First-principles data

| formula | space group | theory | remark | magnetic moment per atom [μ_B/atom] | experiment |
|---|---|---|---|---|---|
| rhombohedral LiAl₂SbO₆ | R-3 | DFT (r2SCAN) | - | 0.0 | - |
| PbVF6 | Fm-3m | r²SCAN+U | the magnetic order is undecided | 0.1 | - |
| tetragonal CsRb₂HfF₇ | P4/mbm | DFT (r2SCAN) | - | 0.0 | - |
| monoclinic Al₂Te₃ | Cc | r²SCAN+rVV10 | - | 0.0 | - |
| LaRu3SiB | P-6m2 | DFT (r2SCAN) | - | 0.0 | - |
| AgTaSe3 | Cmcm | r²SCAN+D4 | - | 0.0 | - |
| orthorhombic DyReB₂ | Pnma | DFT-PBE | 4f moments left out | 0.0 | - |
| double perovskite Cs₂NaYCl₆ | - | PBE0 | - | 0.0 | - |
| MnPd2F6 | R3 | hybrid DFT (HSE06) | - | 0.6 | - |
| monoclinic LiAsO₂ | P2/c | DFT (r2SCAN) | - | 0.0 | - |
| CuCr2S3Cl | R-3m | DFT-PBE | - | 0.0 | CuCr2S3Cl (spinel, Fd-3m): saturation moment per atom = 0.734 μB |
| monoclinic PbCu₂Sc₂O₅ | P2₁/m | r²SCAN+rVV10 | - | 0.0 | - |
| monoclinic K₂MnO₄ | C2/m | r²SCAN+U | the magnetic order is undecided | 0.1 | - |
| triclinic Hg₂PtBr₆ | P-1 | r²SCAN+rVV10 | - | 0.0 | - |
| tetragonal TaAu | P4/nmm | DFT-PBE | - | 0.0 | - |
| tetragonal RbGaSnTe₄ | P4/nbm | r²SCAN+rVV10 | - | 0.0 | - |